First-principles data

| compound | space group | case | functional | remark | result | measured |
|---|---|---|---|---|---|---|
| orthorhombic SrZnOTe | #63 | - | DFT-r2SCAN | doubtful: it includes the strain energy of another functional's geometry | formation energy -1.56 eV atom⁻¹ | - |
| rhombohedral MgZnSn2O6 | #146 | - | MACE-MPA-0 (machine-learned potential) | - | compression modulus 167 GPa | - |
| AgCo | R-3m | - | DFT-PBEsol | - | volume per atom 13.7 Å³ per atom | - |
| tetragonal TiTaO4 | #119 | uniaxial [100] strain of -1% | MACE-MPA-0 (machine-learned potential) | - | volume per atom 12.5 Å³ per atom | - |
| zinc-blende CuCl | F-43m | +1.5% uniaxial strain along [110] | DFT-PBE | - | volumetric mass density 4.104 g/cm³; nearest-neighbor distance averaged over all atoms 2.349 angstrom; shortest Cl nearest-neighbour distance 2.349 angstrom; distance from Cl to its farthest first-shell neighbor 2.356 angstrom; mean ε_trans -0.593 % | unstrained CuCl (sphalerite, F-43m): density 4.139 g/cm³ (298 K, X-ray density) |
| rhombohedral Al4C3 | R-3m | +2% uniaxial strain along [0001] | DFT-PBE | - | a 3.348 angstrom; c-axis lattice parameter 25.63 angstrom; volumetric mass density 2.882 g/cm³; nearest-neighbor distance averaged over all atoms 1.991 angstrom; shortest C nearest-neighbour distance 1.956 angstrom; distance from C to its farthest first-shell neighbor 2.238 angstrom | unstrained Al4C3 (D71, R-3m): a = 3.339, c = 24.996 Å; unstrained Al4C3 (hexagonal, R-3m): density 2.95 g/cm³ (298 K) |
| TaNb5Bi6 | Cm | - | DFT (LDA) | - | volume per atom 22.0 Å³ per atom | - |
| InS | - | sheet | DFT (LDA) | - | ionization potential (IP) 6.57 eV | - |
| cubic MnZn3 | #221 | - | PET-OMat-S (machine-learned potential) | not the ground state | minimum optical phonon frequency ω_min at the Γ point (imaginary modes negative) 156.6 cm^-1 | - |
| ZrVN2 | R-3m | - | DFT-r2SCAN | - | a 3.120 angstrom; c-axis lattice parameter 14.77 angstrom; volumetric mass density 6.811 g/cm³; nearest-neighbor distance averaged over all atoms 2.159 angstrom; shortest V nearest-neighbour distance 2.136 angstrom; distance from V to its farthest first-shell neighbor 2.136 angstrom | - |
| Li3Te4TaO12 | P1 | - | DFT-PBE | - | distance from Li to its farthest first-shell neighbor 2.058 angstrom | - |
| Mg2Br3I | P-6m2 | - | PET-MAD-S 1.6 (machine-learned potential) | without LO-TO splitting | maximum zone-center phonon frequency (no LO-TO splitting) 289 cm^-1 | - |
| orthorhombic Pb2TiHfO6 | #25 | -2% (001) biaxial strain | DFT-PBE | doubtful | hole conductivity effective mass (directional harmonic mean) 0.464 mₑ | - |
| tetragonal K2TaNbO6 | #123 | - | GW (G0W0@PBE) | - | calculated minimum vertical band gap 2.950 eV | - |
| tetragonal Ba2SnTiO6 | #123 | biaxially strained by +1% in the (110) plane, cell otherwise fixed | DFT-PBE | doubtful | hole conductivity effective mass (directional harmonic mean) 1.102 mₑ | - |
| Ga3Al3P4As2 | Pmm2 | - | DFT-r2SCAN | - | hole conductivity effective mass (directional harmonic mean) 0.257 mₑ | - |